{"formula": "Ca₆CoPdTi₂O₁₂", "sg": "R32, No. 155", "xc": "PBE", "remark": "doubtful: a missing or small moment may come from starting with too little spin, or none", "density of states within about 0.4 eV of the Fermi level [states/eV per atom]": 0.372, "spin polarisation near the Fermi level [%]": -32.69, "largest spin moment on one atom [μB]": 2.584}
{"formula": "Mo2WN3", "sg": "Cmc21", "xc": "r2SCAN", "density of states within about 0.4 eV of the Fermi level [states/eV per atom]": 0.442}
{"formula": "PdPtGe₂", "sg": "Pmc2₁, No. 26", "xc": "PBE", "density of states at the Fermi level [states/eV per atom]": 0.288}
{"formula": "SiGe₅", "sg": "I-4m2, No. 119", "case": "at a pressure of 3 GPa", "xc": "GFN1-xTB (tight binding)", "volume [Å³/atom]": 23.1}
{"formula": "W3MoGeSi7", "sg": "I4mm", "case": "+3% biaxial strain in the (110) plane", "xc": "PBE", "strain normal to the (110) plane [%]": -1.466}
{"formula": "ordered AlAs₀.₅P₀.₅", "sg": "P3m1, No. 156", "xc": "PBEsol", "lowest optical phonon at the zone centre (negative if imaginary) [cm⁻¹]": 82.48}
{"formula": "β-mercurous molybdate", "case": "under uniaxial strain of +1.6% in the [001] direction", "xc": "LDA", "remark": "doubtful", "mean electron mass [m_e]": 1.00}
{"formula": "WSe2", "case": "sheet, +4% biaxial strain in its plane", "xc": "HSE06", "ionization energy [eV]": 5.63}